Crystal  Space group  Case  Method  Remark  Surface energy per unit area [J/m^2]  lab value
Zr5Te4(110) surface  I4/m, No. 87  7.6 Å thick film  r2SCAN  -  0.5  -
CaHgF4(100) surface  Cmmm, No. 65  10.9 Å thick film  PET-MAD-S 1.6 (machine-learned potential)  -  0.4  -
CaF2-type cobalt disilicide(111) surface  -  15.3 Å thick film  vdW-DF-cx  doubtful: it includes the strain energy of another functional's geometry  1.8  -
wurtzite indium phosphide(10-10) surface  -  10.9 Å thick film  PET-OMat-S (machine-learned potential)  -  0.5  InP (F-43m): surface energy 0.86 J/m² (single crystal, (110) face, indentation bend fracture)
strontiofluorite (strontium fluoride)  -  (111)-oriented surface, 6.8 Å thick film  PBEsol  doubtful: it includes the strain energy of another functional's geometry  0.4  surface energy 0.42 J/m² (single crystal, (111) face, cleavage)
ScInGa2O6  P-3m1  (10-10) surface, 8.6 Å film  PBE  doubtful: it includes the strain energy of another functional's geometry  0.9  -
A-type yttrium oxide(0001) surface  -  17.7 Å thick film  MACE-MPA-0 (machine-learned potential)  -  0.8  Y2O3 (cubic, Ia-3): mean surface energy 1.66 J/m² (surface enthalpy)
ZnS  R3m  (11-20) surface, 3.8 Å film  PBE  -  0.3  -
beta-silicon nitride(0001) surface  -  7.3 Å thick film  r²SCAN+rVV10  doubtful: it includes the strain energy of another functional's geometry  3.2  Si3N4 (phase not stated): mean surface energy 1.8 J/m² (clean powder)
Ni  Fm-3m  (111) surface, 4.0 Å film  PBEsol  doubtful: it includes the strain energy of another functional's geometry  2.3  Ni (Fm-3m): mean surface energy 2.385 J/m² (high temperature, printed temperature unit doubtful)
MnCo2(0001) surface  P-3m1, No. 164  11.8 Å thick film  LDA  doubtful  2.8  -
AgCuAl2(11-20) surface  R3m, No. 160  7.2 Å thick film  PBEsol  doubtful: it includes the strain energy of another functional's geometry  1.4  -
PdNiSi2(100) surface  P2_1, No. 4  13.6 Å thick film  PBE  -  0.8  -
Cu3Au-type TiZn3(111) surface  -  8.9 Å thick film  optB86b-vdW  doubtful: it includes the strain energy of another functional's geometry  1.6  -
titanium orthosilicate(100) surface  Cmmm, No. 65  15.7 Å thick film  PBE  -  0.6  -
Ga4PAs3  Cm  (010) surface, 4.0 Å film  MS2  doubtful: it includes the strain energy of another functional's geometry  0.6  -
Ta6Mo  C2/m  (001) surface, 14.5 Å film  PET-OMAD-S (machine-learned potential)  -  2.9  -
TaNbN2(11-20) surface  P-6m2, No. 187  7.3 Å thick film  PBEsol  -  3.3  -
BeZn2S2Se(11-20) surface  P3m1, No. 156  7.5 Å thick film  PET-OMat-S (machine-learned potential)  -  0.3  -
TiMoN2(11-20) surface  P-6m2, No. 187  4.3 Å thick film  PBEsol  -  2.5  -
InGaAlP3(010) surface  Cm, No. 8  3.9 Å thick film  LDA  doubtful: it includes the strain energy of another functional's geometry  0.8  -
Al5P4As(100) surface  I-4, No. 82  4.4 Å thick film  PET-OMAD-S+D3(BJ) (machine-learned potential)  -  1.5  -
ZrTiC  R3m  (11-20) surface, 6.4 Å film  PET-OMAD-S (machine-learned potential)  -  2.5  -
GeSiO4  P-421m  (100) surface, 8.6 Å film  MACE-MPA-0 (machine-learned potential)  -  1.0  -
GaAlAsSb(11-20) surface  R3m, No. 160  8.4 Å thick film  SevenNet-0 (machine-learned potential)  -  0.4  -
WMoC2  P-3m1  (10-10) surface, 10.1 Å film  MACE-MPA-0 (machine-learned potential)  -  2.8  -
CoZnOS  P3m1  (11-20) surface, 3.4 Å film  PBEsol  -  0.3  -
PtPd5Si3  Amm2  (010) surface, 11.2 Å film  PET-OMat-S (machine-learned potential)  -  1.4  -
HfVO4(100) surface  Cmmm, No. 65  6.5 Å thick film  PBEsol  -  0.6  -
V2WTi(110) surface  Fm-3m, No. 225  8.7 Å thick film  PBE  doubtful: it includes the strain energy of another functional's geometry  2.3  -
CoNiCuAl3(010) surface  Amm2, No. 38  6.1 Å thick film  EAM (force field)  -  1.3  -
Li2AgAlN2(100) surface  Pmn2_1, No. 31  6.4 Å thick film  PET-OMat-S (machine-learned potential)  doubtful: the cells may differ in a second way, such as a distortion that only some of them made, so their differences needn't come from the stated change  0.6  -